Computed values

Calculations on an In atom (neighbours O at 2.04, 2.09, 2.12 and 2.12 Å; nearest metal In at 3.10 Å; 3.42 Å from the defect) at interstitial H (charge +1; as a hydroxyl; nearest metals In at 2.6 Å, In at 2.6 Å, In at 2.6 Å, In at 2.7 Å and In at 2.8 Å) in amorphous In2O3 with DFT (r2SCAN) (remark: not checked against measurements; a learned potential made the glass; without the cell's charged background, about 0.2 eV higher per unit of positive charge; with the core hole its sign may differ) yield an In 1s XPS binding energy shift (initial-state approximation) referenced to the mean of all In sites in the defect-free film of 0.46 eV and a change in the atom's initial-state In 1s binding energy on introducing the defect of 0.55 eV.
With DFT (r2SCAN), we obtain for an In atom (bonded to 5 O; 3.73 Å from the defect) at an O vacancy (charge +2; the missing O was bonded to 2 In, 1 Ga and 1 Zn; nearest metals In at 2.3 Å, In at 2.3 Å, Ga at 2.3 Å, Zn at 2.4 Å and Ga at 3.6 Å) in amorphous phase of In-Ga-Zn-O with 3:2:1 cation stoichiometry (remark: not checked against measurements; a learned potential made the glass; includes a lasting rearrangement of the glass; without the cell's charged background, about 0.2 eV higher per unit of positive charge; with the core hole its sign may differ) an In 1s XPS binding energy shift (initial-state approximation) referenced to the mean of all In sites in the defect-free film of 0.14 eV and a change in the atom's initial-state In 1s binding energy on introducing the defect of -0.03 eV.
With DFT (r2SCAN), we obtain for an In atom (bonded to 6 O; 3.72 Å from the defect) at an O vacancy holding two H (charge +2; as one H on metal and a hydroxyl; the missing O was bonded to 3 In and 1 Ga; nearest metals In at 2.1 Å, Ga at 2.2 Å, In at 2.2 Å, In at 2.5 Å and In at 3.4 Å) in amorphous In-Ga oxide (In:Ga = 3:1) (remark: not checked against measurements; a learned potential made the glass; without the cell's charged background, about 0.2 eV higher per unit of positive charge; with the core hole its sign may differ) an In 1s XPS binding energy shift (initial-state approximation) referenced to the mean of all In sites in the defect-free film of 0.32 eV and a change in the atom's initial-state In 1s binding energy on introducing the defect of 0.29 eV.